Computed values

* sphalerite (ZnS), oxygen interstitial defect (Oᵢ): DFT-r2SCAN Bader charge of the O atom (defect charge +1) -1.21 e, Bader charge of the O atom (defect charge 0) -1.24 e, Bader charge of the O atom (defect charge -2) -1.29 e
* Al₈SbAs₇ (No. 216), oxygen interstitial defect (Oᵢ), an ordered alloy: DFT-r2SCAN Bader charge of the O atom (defect charge +1) -1.56 e, Bader charge of the O atom (defect charge -1) -1.81 e, Bader charge of the O atom (defect charge -2) -1.80 e